{"formula": "TiLi2SiO5", "sg": "#31", "xc": "r²SCAN", "energy above the lowest-energy combination of other phases [meV per atom]": -16}
{"formula": "Co2NiBe5", "sg": "I4/mmm", "xc": "r²SCAN", "energy above the lowest-energy combination of other phases [meV per atom]": 17, "electronic DOS g(E_F) [per eV per atom]": 0.29}
{"formula": "CsNa2BP2", "sg": "I4/mmm", "xc": "r2SCAN+rVV10", "energy above the lowest-energy combination of other phases [meV per atom]": -8}
{"formula": "ZnLaSbO", "sg": "#129", "xc": "r2SCAN+rVV10", "energy above the lowest-energy combination of other phases [meV per atom]": -76}
{"formula": "Al7ScMg5Si5N18", "sg": "#1", "xc": "r²SCAN", "energy above the lowest-energy combination of other phases [meV per atom]": 30}
{"formula": "NaAsSe2", "sg": "#15", "xc": "r²SCAN", "energy above the lowest-energy combination of other phases [meV per atom]": 13}
{"formula": "Al2CaC2", "sg": "#164", "xc": "r²SCAN", "energy above the lowest-energy combination of other phases [meV per atom]": -87}
{"formula": "Bi8GaB23S48", "sg": "P1", "xc": "r2SCAN+rVV10", "energy above the lowest-energy combination of other phases [meV per atom]": 32}
{"formula": "AlPBr4Cl4", "sg": "#115", "xc": "r2SCAN+D4", "energy above the lowest-energy combination of other phases [meV per atom]": 32}
{"formula": "Hg3BrF5", "sg": "Cm", "xc": "r2SCAN+D4", "energy above the lowest-energy combination of other phases [meV per atom]": 47}
{"formula": "Cd2Ni3S2", "sg": "#166", "xc": "r²SCAN", "energy above the lowest-energy combination of other phases [meV per atom]": 57, "electronic DOS g(E_F) [per eV per atom]": 0.38}
{"formula": "PdTl2Br6", "sg": "#148", "xc": "r2SCAN+rVV10", "energy above the lowest-energy combination of other phases [meV per atom]": -43}
{"formula": "Cs2GeSbAs", "sg": "#2", "xc": "r2SCAN+rVV10", "energy above the lowest-energy combination of other phases [meV per atom]": 18}
{"formula": "CuSi2P3", "sg": "#9", "xc": "r2SCAN+rVV10", "energy above the lowest-energy combination of other phases [meV per atom]": -103}
{"formula": "LaB2N3", "sg": "#8", "xc": "r²SCAN", "energy above the lowest-energy combination of other phases [meV per atom]": 13}
{"formula": "WPO4N", "sg": "#36", "xc": "r²SCAN", "energy above the lowest-energy combination of other phases [meV per atom]": -14}